* Q³ α-cristobalite SiO₂(101) surface (4.9 SiOH nm⁻²), band of the bend of CH bonded to two C and Hf (the 5th highest in wavenumber of 6 such; 2 modes per cell) at the reacting site before the step O-Hf(C5H5)(NMe2)(OH)* + H2O → O-Hf(C5H5)(OH)2* + HNMe2 (earlier: HfCp(NMe2)3 binds at O-H and loses NMe2 as HNMe2, then H2O replaces the grafted group's NMe2 with OH, releasing HNMe2), cell area 1.6 nm²: GGA-PBEsol (remark: such values missed their lab check in r2SCAN+rVV10) mean harmonic wavenumber weighted by IR intensity 889 cm⁻¹
* Ir(111) (clean), band of the C-C stretch of CH3 bonded to C (one mode per cell) at the reacting site before the step Et* + H* → C2H6 (earlier: C2H6 dissociates at a bond to H), cell area 1.0 nm²: rev-vdW-DF2 (remark: such values missed their lab check in r2SCAN+rVV10) harmonic wavenumber 1001 cm⁻¹
* hydroxylated monoclinic ZrO₂(1̄11) (bridging OH density 4.5 nm⁻²), band of the Zr-O stretch of O bonded to Hf and Zr (mixed with the antisymmetric Zr-O stretch of O bonded to Hf and three Zr; one mode per cell) at the reacting site before the step O-H* + O-HfCl3* → (O)2HfCl2* + HCl (earlier: HfCl4 binds at O-H and loses Cl as HCl), cell area 1.3 nm²: GGA-PBEsol (remark: such values missed their lab check in r2SCAN+rVV10; less sure, as it couples to atoms that were held) harmonic wavenumber 577 cm⁻¹
* Mo(110) (clean), band of the symmetric Mo-N stretch of N bonded to two C and two Mo (mixed with the motion of the slab's own bonds; one mode per cell) at the reacting site after the step SiMe3(NMe2) → SiMe3* + NMe2*, cell area 1.1 nm²: rev-vdW-DF2 (remark: such values missed their lab check in r2SCAN+rVV10; the product may have lower forms) harmonic wavenumber 307 cm⁻¹
* 4H-carborundum, complex of a B-on-Si substitution and a Sc-on-Si substitution, 4H polytype, charge 0, C1 symmetry, local vibrational mode: the 2nd highest of 3, mostly of atoms other than the defect's B, in a phonon gap: PBEsol at r2SCAN's lattice (remark: its lab check passed, but had no case like this) harmonic wavenumber 670 cm⁻¹
* Rh(111) (clean), band of the Mo-Cl stretch of Cl bonded to Mo (one mode per cell) at the reacting site after the step MoO2Cl2 → MoO2Cl* + Cl*, cell area 1.0 nm²: GGA-PBEsol (remark: such values missed their lab check in r2SCAN+rVV10; the product may have lower forms) harmonic wavenumber 413 cm⁻¹
* Ge(111), with one H on each top Ge atom, band of the bend of GeH bonded to three Ge (10 modes per cell) at the reacting site before the step Ge-H* + SiMe3(NMe2) → Ge-SiMe3* + HNMe2, 1.2 nm² cell: r2SCAN+rVV10 mean harmonic wavenumber weighted by IR intensity 566 cm⁻¹, ν̃_harm with H replaced by ²H 404 cm⁻¹
* β-Ga₂O₃(010) with no adsorbed species, band of the umbrella of CH3 bonded to N (mixed with the antisymmetric deformation of CH3 bonded to Si; 2 modes per cell) at the reacting site after the step SiMe3(NMe2) → SiMe3* + NMe2*, cell area 1.4 nm²: rev-vdW-DF2 (remark: such values missed their lab check in r2SCAN+rVV10; the product may have lower forms) mean harmonic wavenumber weighted by IR intensity 1417 cm⁻¹
* zinc-blende ZnS, interstitial H atom, charge -1, C2v symmetry, local vibrational mode: the 2nd highest of 3: RPBE at r2SCAN's lattice ω_harm (64-site cell, 1 k-point) 1029 cm⁻¹
* gallium(III) nitride (GaN), complex of a Si-on-Ga substitution and a missing Ga atom, charge -2, C1 symmetry, local vibrational mode: the 3rd highest of 6 found about its light atoms, mainly a stretch of N-Si: PBEsol at r2SCAN's lattice (remark: the defect has a further local mode, which wasn't calculated; may lie within the host's longitudinal optical band) harmonic wavenumber 736 cm⁻¹
* Ru(0001) (clean), band of the skeletal bend at B bonded to two F and Ru (mixed with the Ru-F stretch of F bonded to B and Ru; the higher in wavenumber of 2 such; one mode per cell) at the reacting site before the step F* + BF2* → BF3 (earlier: BF3 dissociates at its bond to F), cell area 1.0 nm²: r2SCAN+rVV10 (remark: such values missed their lab check in r2SCAN+rVV10) harmonic wavenumber 564 cm⁻¹
* hydroxyl-terminated monoclinic HfO₂(1̄11) with 2.3 terminal and 2.3 bridged OH per nm², band of the Hf-O stretch of OH bonded to two Hf (mixed with the bend of OH bonded to two Hf; the higher in wavenumber of 2 such; one mode per cell) at the reacting site before the step O-H* + O-Hf(OH)3* → (O)2Hf(OH)2* + H2O (earlier: HfCl4 binds at O-H and loses Cl as HCl, then H2O replaces the grafted group's Cl with OH, releasing HCl (three times)), cell area 1.3 nm²: rev-vdW-DF2 (remark: such values missed their lab check in r2SCAN+rVV10; less sure, as it couples to atoms that were held) harmonic wavenumber 496 cm⁻¹